First-principles data

formula, space group, case, method, remark, mean electron effective mass [electron masses]
ZnHfO3, R-3, -, DFT-LDA, -, 0.41
Mg2HgZnSe3S, Cm, P = 4.5 GPa, DFT (PBEsol), -, 0.14
C14H10Br2, P21/c, -, HSE06+D3, -, 2.50
elpasolite Cs2NaYBr6, Fm-3m, "(001) biaxial strain, ε = +0.8%", DFT (PBEsol), -, 1.23
ZrSn2SSe5, P3m1, -, SCAN, -, 0.44
C4Cl3CoO4Pb, R3, -, r2SCAN+D3(BJ), -, 2.34
TlPbI3, Cmcm, "(001) biaxial strain, ε = +2.4%", DFT (PBEsol), -, 0.35
AlBN2, P3m1, -, HSEsol, -, 0.47
LiCdBr3, C2/m, -, vdW-DF3-opt1, -, 0.36
Y6ScGaN8, P2/m, -, r2SCAN+rVV10, doubtful, 0.25
C26H8Br2F14N2O4, P-1, P = 1 GPa, HSE06+D3, doubtful, 2.11
MgGeO3, P4mm, in the MgTiO3 lattice, rev-vdW-DF2, -, 0.16